Calculated properties

Q: What does r2SCAN on HSE06 geometries give for substitutional Rh on the Ga site in IGZO in P2/m, no. 10 (Ga and Zn ordered in rows, charge 0, spin 1, about Cs symmetry, nucleus: Ga with 5 O at 1.90 to 2.08 Å, 3.07 Å from the atom with the most spin) (remark: the isotropic part lacks core polarization; in a test radical the isotropic part was over 25% off the all-electron value)?
A: The Fermi contact term for ⁶⁹Ga is -15.1 MHz and the b(⁶⁹Ga) (axial hf term, A∥ = a + 2b) is 0.47 MHz.